solution-phase reaction H$_{2}$O + SiH$_{2}$Cl(SiH$_{3}$) → HCl + SiH$_{2}$(OH)(SiH$_{3}$) (solvent: water), 1 molar in pure water, molecules treated as undissociated, explicit solvent omitted | ωB97M-V/SMD//B3LYP-D4 (remark: checked against only a few measurements) | free-energy change ΔG from reactants to products at 25 °C 10.9 kJ mol⁻¹ | ΔE$_{elec}$ of reaction 25.0 kJ mol⁻¹
AlN (aluminum nitride), B replacing Al, charge +1, spin 1/2, about Cs symmetry, nucleus: Al with 4 N at 1.88 to 1.90 Å, 4.62 Å from the atom with the most spin, mean of 2 alike | DD-PBE0 on HSE06 geometries | ²⁷Al C$_{Q}$ 1.36 MHz | ∫(ρ↑ − ρ↓) dV over the atom's Voronoi cell 0.003 electrons